{"compound": "CdZn3TeSe3", "space_group": "Pm", "method": "MN15", "remark": "doubtful: it includes the strain energy of another functional's geometry", "excess enthalpy over a mechanical mixture of Pmm2 CdZn3Se4 and Pmm2 CdZn3Te4 [meV/atom]": 13.88}